Calculated properties

formula; functional; remark; electron barrier [eV]; hole barrier [eV]
orthorhombic Cu3Sn(100) on top of hexagonal WSe2(0001); r2SCAN+rVV10 with HSE06 band edges; this method failed a lab check: a barrier's change between two metals on one substrate; 0.48; 0.93